formula & system & theory & remark & result \\
\hline
substrate-free Hf$_{0.5}$Zr$_{0.5}$O$_{2}$ film 8 cation layers thick, cut parallel to the (011) plane of the monoclinic P21/c crystal & Hf and Zr in alternate planes, with 1 H2O taken up on each face per 38 Å² cell & r2SCAN on r2SCAN+rVV10 geometries & not checked against measurements; sensitive to the arrangement of H & magnitude of the vacuum potential step across the slab 0.01 eV \\
a free-standing (0001) film of 8 cation layers cut from α (corundum, R-3c) Al2O3 & indexed on a 4.8 × 4.8 × 13.0 Å cell, with 2 HF taken up on each face per 20 Å² cell & r2SCAN on r2SCAN+rVV10 geometries & not checked against measurements; sensitive to the arrangement of H & magnitude of the vacuum potential step across the slab 1.49 eV \\
freestanding ZrO$_{2}$ membrane with (100) faces and 6 cation layers, derived from the antipolar orthorhombic Pbca polymorph & indexed on a 10.1 × 5.3 × 5.1 Å cell, with 2 HCl taken up on each face per 27 Å² cell & PBEsol on r2SCAN+rVV10 geometries & not checked against measurements; sensitive to the arrangement of H & magnitude of the vacuum potential step across the slab 0.00 eV \\
Pca2_1 HfO$_{2}$ (100) slab in vacuum (6 cation layers) & polar axis c, with 2 × (O replaced by NH) on each face per 25 Å² cell & HSE06 on r2SCAN+rVV10 geometries & not checked against measurements; sensitive to the arrangement of H & magnitude of the vacuum potential step across the slab 0.00 eV; ionisation energy minus that of the adsorbate-free film (taken from the bulk valence band edge, mean of both sides) -2.23 eV \\
unsupported ultrathin film of rutile-phase TiO$_{2}$ (P42/mnm) consisting of 10 cation planes parallel to (001) & 2×2 cell, with 4 H2O taken up on each face per 84 Å² cell & r2SCAN+rVV10 & not checked against measurements; sensitive to the arrangement of H & magnitude of the vacuum potential step across the slab 0.01 eV; ionisation energy minus that of the adsorbate-free film (taken from the bulk valence band edge, mean of both sides) 0.63 eV \\